Computed values

| Crystal | Space group | System | Functional | Remark | Result |
|---|---|---|---|---|---|
| chalcopyrite copper gallium telluride | I-42d | germanium on the tellurium site (Ge(Te)), 1 of 16 replaced | DFT (LDA) | - | calculated gap between filled and empty levels 0.000 eV |
| zirconium diselenide | P63mc | two-dimensional (2D) nanosheet, thickness of 3 layers | LDA (VWN) | doubtful: the gap is so narrow that the bands may be inverted | hole mass (harmonic mean over directions) 0.167 m_e |
| KRh2As2 | I4/mmm | (100) face, 7.9 Å thick layer | PET-OMat-S (machine-learned potential) | - | surface energy 0.8 J/m2 |
| mercuric fluoride | Fm-3m | (110) face, 3.9 Å thick layer | DFT (r2SCAN) | - | ionization potential 7.9 eV |
| HfWMo2Si8 | Cmmm | neutral interstitial hydrogen (H(i)), supercell size: 24 atoms, reference: pure elements | DFT (r2SCAN) | - | formation energy 0.5 eV |
| Mg5Zn | P-6m2 | (11-20) face, 4.7 Å thick layer | DFT (r2SCAN) | - | mean distance to the nearest neighbour 2.881 Å; distance between the film's outermost nuclei 3.133 Å; shortest distance between two atoms 2.614 Å |
| Ca3Cu2O5 | Immm | F substituting for O (site 3 of 3), 10% F | DFT (LDA) | doubtful: the average over energy may be far from the value at the Fermi level itself, and can even change the other way | density of states within about 0.4 eV of the Fermi level 0.177 states/eV per atom |
| CaNi4Sn2 | I4/mcm | (101) face, 10.9 Å thick layer | r2SCAN+rVV10+SOC | doubtful: it includes the strain energy of another functional's geometry | surface energy 1.6 J/m2 |
| ordered Hg0.75Zn0.25Te | R3m | - | DFT (r2SCAN) | - | lattice constant a 4.565 Å; lattice constant c 44.85 Å; density 7.246 g/cm³; mean distance to the nearest neighbour 2.770 Å; shortest distance between two atoms 2.648 Å |
| ScHfIrPd | F-43m | (110) face, 4.6 Å thick layer | MVS | - | density of states within about 0.2 eV of the Fermi level 0.724 states/eV per atom |
| La2PdCu3Al4 | P-4m2 | - | hybrid DFT (HSE06) | - | density of states within about 0.4 eV of the Fermi level 0.548 states/eV per atom |
| Ir2Ni8Zn | C2/m | (100) surface, 12.2 Å film | hybrid DFT (HSE06) | - | density of states within about 0.2 eV of the Fermi level 0.239 states/eV per atom; spin polarisation near the Fermi level 20.52 %; largest spin moment on one atom 1.107 μB |